We ran r²SCAN+rVV10 on the SiC2N4 (110) (Pn-3m)/Sc2S3 (001) (Fddd) interface and found that its interfacial work of separation is 0.733 J/m^2, its shortest nearest-neighbor distance across the interface is 2.05 Å and its potential step due to the interface dipole is 1.05 eV.
When the YB4 (100) (P4/mbm)/TiN (100) (Fm-3m) interface is calculated with r²SCAN+rVV10, the interfacial work of separation is 1.42 J/m^2, the shortest nearest-neighbor distance across the interface is 2.26 Å and the CPD is 0.887 eV.